Zr2SnGeO8 in #10 by rSCAN (remark: doubtful: it includes the strain energy of another functional's geometry) => ΔHf -2.8 eV per atom
GaAl2PAs2 in P3m1, (11-20) surface, 7.9 Å film by PBE (remark: doubtful: it includes the strain energy of another functional's geometry) => surface energy 0.7 J m-2